CuMg2AlTe4 (space group I-42m)
functional: r2SCAN+rVV10
ΔH_f: -0.7 eV/atom